crystal & symmetry & case & method & remark & result \\
\hline
Si & #227 & Si-site Fe impurity at the 30-degree Shockley partial dislocation, Burgers vector 1/6⟨112⟩, line along ⟨110⟩, glide plane (111), core structure: glide set, with its core atoms paired along the line, one defect per 15.4 Å of line & DFT-r2SCAN & this method missed its lab check & defect–dislocation binding energy at E$_F$ = E$_V$ + 0.14 eV, positive for attraction 0.86 eV; defect–dislocation binding energy at E$_F$ = E$_V$ + 0.73 eV, positive for attraction 0.83 eV \\
W & #229 & Zn substituting for W at a ⟨100⟩ edge dislocation, ⟨100⟩(011) slip system, dislocation line along ⟨011⟩, one defect every 8.9 Å along the dislocation & r²SCAN on PBEsol geometries & this method missed its lab check & segregation energy to the dislocation, sign chosen so that positive means attraction 1.78 eV \\
Mo & #229 & Pt solute substituting for Mo at the edge dislocation with Burgers vector 1/2⟨111⟩, 1/2⟨111⟩(110) slip system, dislocation line along ⟨112⟩, one defect every 7.7 Å along the dislocation & DFT-PBEsol & the same calculation in r2SCAN missed its lab check in other metals & segregation energy to the dislocation, sign chosen so that positive means attraction 1.04 eV \\
CSi & #186 & substitutional Ni on the Si site at the C core of the basal 90° Shockley partial dislocation, 4H polytype, Burgers vector 1/3⟨1-100⟩, line along ⟨11-20⟩, glide plane (0001), core structure: glide set, with the double-period reconstruction, one defect per 12.3 Å of line & dielectric-dependent r²SCAN hybrid on r²SCAN geometries & the same calculation in r2SCAN missed its lab check in Si & defect–dislocation binding energy for q = -1, positive for attraction 1.09 eV \\
GaN & #186 & substitutional Si on the Ga site at a pure-edge threading dislocation (b = a), Burgers vector 1/3⟨11-20⟩, line along [0001], glide plane (1-100), core structure: 5/7 ring, one defect per 10.4 Å of line & DFT-r2SCAN & this method missed its lab check in Si & defect–dislocation binding energy for q = +1, positive for attraction 0.91 eV \\
Ge & #227 & interstitial oxygen atom at a 30° Shockley partial dislocation, Burgers vector 1/6⟨112⟩, line along ⟨110⟩, glide plane (111), core structure: glide set, with its core atoms paired along the line, one defect per 16.1 Å of line & HSE06 on r²SCAN geometries & the same calculation in r2SCAN missed its lab check in Si; an electronic state is unsure & defect–dislocation binding energy at E$_F$ = E$_V$ + 0.11 eV, positive for attraction 0.83 eV; defect–dislocation binding energy at E$_F$ = E$_V$ + 0.61 eV, positive for attraction 0.83 eV \\
GaAs & F-43m & Te on As's site at the Ga core of the 90° Shockley partial, Burgers vector 1/6⟨112⟩, line along ⟨110⟩, glide plane (111), core structure: glide set, with the double-period reconstruction, one defect per 16.0 Å of line & HSE06 on r²SCAN geometries & the same calculation in r2SCAN missed its lab check in Si; includes the potential of a charged line, which depends on the cell & defect–dislocation binding energy for q = +1, positive for attraction 0.58 eV \\
Cu & #225 & Zr solute substituting for Cu at the 60° dislocation with Burgers vector 1/2⟨110⟩, 1/2⟨110⟩(111) slip system, dislocation line along ⟨110⟩, one defect every 7.6 Å along the dislocation & r²SCAN on PBEsol geometries & this method missed its lab check & segregation energy to the dislocation, sign chosen so that positive means attraction 0.56 eV \\
Ru & #194 & Ta substituting for Ru at an ⟨a⟩-type edge dislocation on the prismatic plane, dislocation with 1/3⟨11-20⟩ Burgers vector on the (1$\bar{1}$00) slip plane, line sense along [0001], supercell length 8.5 Å per defect along the line & DFT-PBEsol & the same calculation in r2SCAN missed its lab check in other metals & segregation energy to the dislocation, sign chosen so that positive means attraction 1.17 eV \\
Rh & Fm-3m & Mg on Rh's site at the 1/2⟨110⟩ 60° dislocation, Burgers vector 1/2⟨110⟩, line along ⟨110⟩, glide plane (111), one defect per 8.0 Å of line & r²SCAN on PBEsol geometries & this method missed its lab check in other metals & segregation energy to the dislocation, sign chosen so that positive means attraction 0.48 eV \\
Ir & #225 & Cu solute substituting for Ir at the 60° dislocation with Burgers vector 1/2⟨110⟩, 1/2⟨110⟩(111) slip system, dislocation line along ⟨110⟩, one defect every 8.1 Å along the dislocation & r²SCAN on PBEsol geometries & this method missed its lab check in other metals & segregation energy to the dislocation, sign chosen so that positive means attraction 0.59 eV \\